{"compound": "triclinic Au4MoTe4", "space_group": "P1", "method": "r2SCAN+rVV10", "volume [Å³ per atom]": 24}
{"compound": "tetragonal Sr2LaCoO5", "space_group": "P4/nmm", "method": "r2SCAN+U", "formation energy [eV per atom]": -2.8}
{"compound": "rhombohedral Co3Al4", "space_group": "R-3m", "method": "DFT-r2SCAN", "shear modulus [GPa]": 94, "Young's modulus [GPa]": 228}
{"compound": "rhombohedral CrVO3", "space_group": "R3c", "method": "r2SCAN+U", "calculated least direct gap [eV]": 1.55}